crystal  system  functional  remark  isotropic part of the ²⁵Mg hyperfine tensor [MHz]  anisotropic ²⁵Mg hyperfine coupling constant b (A∥ = a + 2b) [MHz]
rock salt magnesia  Mg-site Os, charge +1, spin 1/2, about D4h symmetry, nucleus: Mg with 6 O at 2.07 to 2.13 Å, 3.02 Å from the atom with the most spin, mean of 4 alike  DD-PBE0 on HSE06 geometries  the isotropic part lacks core polarization  -1.15  -0.17
corundum (aluminum oxide)  complex formed by Al-site Mg and Al-site Ga, charge 0, spin 1/2, about C1 symmetry, nucleus: Mg with 6 O at 1.94 to 2.07 Å, part of the defect, 2.02 Å from the atom with the most spin  r²SCAN on HSE06 geometries  the isotropic part lacks core polarization  2.00  -0.25